Calculations on a C atom (bonded to 3 H and C; one of 3 alike) of intact adsorbed tBuCOOH on dehydrated amorphous SiO$_2$ with strained, exposed Si sites and 1.4 free OH/nm² (coverage 0.69 per nm²) with HSE06 ΔSCF on r2SCAN+rVV10 geometries (remark: its lab check passed, but had no case like this; one small patch, and a learned potential made the glass; the surface is metastable, as it has a lower form; at best metastable, as a reacted form is lower) yield a C 1s core-electron binding energy (CEBE) from the adsorbate-free substrate's vacuum level on a scale anchored to one measured line of 291.25 eV.